Q: What does DFT (r2SCAN) give for tetragonal CaPtGeSi2 (#107) (with the lattice vectors of CaNiGeSi2)?
A: The avg. NN distance r_NN is 2.492 Å and the average nearest-neighbor distance at the 5-coordinate Pt site is 2.348 Å.

Q: What does DFT (r2SCAN) give for cubic Rh-Ru compound Rh3Ru (#221) (with the lattice vectors of Rh3Co)?
A: The avg. NN distance r_NN is 2.658 Å and the average nearest-neighbor distance at the 12-coordinate Ru site is 2.658 Å.

Q: What does HSE06+D3 give for Cd2Al2S2Se3 (P-3m1) (on the lattice of Mg2Al2S2Se3)?
A: The avg. NN distance r_NN is 2.386 Å and the average nearest-neighbor distance at the 6-coordinate Cd site is 2.697 Å.

Q: What does DFT (r2SCAN) give for orthorhombic Al4NAs3 (#38) (+1.5% equibiaxial strain in (001), other strain components zero)?
A: The avg. NN distance r_NN is 2.207 Å, the min. N–1NN distance is 1.984 Å and the longest N bond length in the first coordination shell is 2.217 Å.

Task: estimate the DFT (r2SCAN) result for rhombohedral CaYAsS (#160) (with the lattice vectors of CaYPS).
Answer: avg. NN distance r_NN 2.837 Å and average nearest-neighbor distance at the 6-coordinate As site 2.852 Å

Task: estimate the DFT (r2SCAN) result for hexagonal Zn-Au-Al compound ZnAu2Al (#194) (with the lattice vectors of MgAu2Al).
Answer: avg. NN distance r_NN 2.697 Å and average nearest-neighbor distance at the 8-coordinate Zn site 2.893 Å

Task: estimate the DFT (r2SCAN) result for trigonal Hf2TaW2N5 (hafnium tantalum tungsten nitride) (#156) (with the lattice vectors of Ti2TaW2N5).
Answer: avg. NN distance r_NN 2.150 Å and average nearest-neighbor distance at the 6-coordinate Hf site 2.221 Å

Task: estimate the DFT (r2SCAN) result for PbHg5S2Te4 (P3m1) (on the lattice of CdHg5S2Te4).
Answer: avg. NN distance r_NN 2.711 Å and average nearest-neighbor distance at the 4-coordinate Pb site 3.072 Å

Task: estimate the DFT (r2SCAN) result for rhombohedral Pd-Ni-Sn compound PdNiSn4 (#166) (with the lattice vectors of CoNiSn4).
Answer: avg. NN distance r_NN 2.633 Å and average nearest-neighbor distance at the 8-coordinate Pd site 2.709 Å

Q: What does DFT (r2SCAN) give for WRu3 (P63/mmc) (on the lattice of TaRu3)?
A: The avg. NN distance r_NN is 2.700 Å and the average nearest-neighbor distance at the 12-coordinate W site is 2.739 Å.

Task: estimate the hybrid DFT (HSE06) result for orthorhombic In3AlP3Sb (#25) (+3% equibiaxial strain in (100), other strain components zero).
Answer: avg. NN distance r_NN 2.553 Å, min. In–1NN distance 2.591 Å and longest In bond length in the first coordination shell 2.840 Å

Task: estimate the DFT-PBEsol result for tetragonal Ti4ZrN4 (titanium zirconium nitride) (#87) (with the lattice vectors of Hf4ZrN4).
Answer: avg. NN distance r_NN 2.076 Å and average nearest-neighbor distance at the 5-coordinate Ti site 2.212 Å